Simulation summary

At the PBEsol level, a single Ru adatom at a B step (with a triangular microfacet), with In in every third site of its edge, of Ru(0001) (remark: the adatom is metastable, as it's lower once it enters or rearranges the surface; functionals disagree on its spin; the added element's arrangement is assumed) shows a step attachment energy at the ascending step edge, relative to the terrace (negative if bound to the step) of -0.617 eV. According to PBEsol, a single Ir adatom at an Ta-substituted A-type step of Ir(111), with every second edge atom replaced by Ta (remark: the added element's arrangement is assumed) has a step attachment energy at the ascending step edge, relative to the terrace (negative if bound to the step) of -1.920 eV.